Calculated properties

When Fm3̄m LiF(100) grown on I4̄ Cu₂ZnSnS₄(001), lattice match 2 is calculated with r²SCAN+rVV10 with HSE06 band edges, the VBM of the film relative to the substrate is -4.66 eV and the CBM of the film relative to the substrate is 5.86 eV.
When Fm-3m PtIn2(111) on P63/mmc BN(0001) is calculated with r²SCAN+rVV10 (remark: this method failed a lab check: work of separation), the work of separation is 0.354 J/m².